[DFT-PBEsol] Ti₂NbN₃ (Immm, orthorhombic): crystal density = 6.569 g/cc, average nearest-neighbour interatomic distance = 2.107 Å, a = 3.008 Å, lattice parameter b = 4.271 Å, c = 9.079 Å, mean bond length between the Nb site and its 6 nearest neighbours = 2.166 Å
[DFT-PBE] hafnium(IV) carbide (P6̄m2, hexagonal): crystal density = 12.01 g/cc, average nearest-neighbour interatomic distance = 2.366 Å, a = 3.233 Å, c = 2.909 Å, minimum nearest-neighbour distance for Hf = 2.366 Å [observed: HfC (face-centred cubic, Fm-3m): density = 12.7 g/cm³ (theoretical density)]
[DFT-PBE] Cs2CdHgH6 (Fm-3m): crystal density = 5.960 g/cc, average nearest-neighbour interatomic distance = 2.342 Å, a = 8.670 Å, mean bond length between the H site and its 2 nearest neighbours = 2.168 Å
[DFT-PBEsol] YGaN₂ (P4/mmm, tetragonal): crystal density = 6.231 g/cc, average nearest-neighbour interatomic distance = 2.305 Å, a = 3.285 Å, c = 4.610 Å, mean bond length between the Ga site and its 6 nearest neighbours = 2.317 Å
[DFT-PBE] SnSi₂Ge₃ (Cm, monoclinic), Cm order: crystal density = 4.444 g/cc, average nearest-neighbour interatomic distance = 2.463 Å, a = 7.102 Å, lattice parameter b = 12.32 Å, c = 7.113 Å, β (conventional cell) = 109.4 °
[DFT-PBEsol] molybdenum monophosphide (Fm3̄m, cubic): crystal density = 7.147 g/cc, average nearest-neighbour interatomic distance = 2.452 Å, a = 4.904 Å, minimum nearest-neighbour distance for Mo = 2.452 Å [observed: MoP (P-6m2): density = 7.34 g/cm³]
[DFT-PBEsol] CdSiH₃F₃ (Pmmm, orthorhombic): crystal density = 3.007 g/cc, average nearest-neighbour interatomic distance = 1.735 Å, a = 3.479 Å, lattice parameter b = 3.687 Å, c = 8.633 Å, mean bond length between the Si site and its 6 nearest neighbours = 1.747 Å
[DFT-PBE] Sc₂ZrSiO₇ (Cmc2₁, orthorhombic): crystal density = 4.210 g/cc, average nearest-neighbour interatomic distance = 1.894 Å, a = 3.508 Å, lattice parameter b = 27.59 Å, c = 5.235 Å, mean bond length between the Si site and its 5 nearest neighbours = 1.761 Å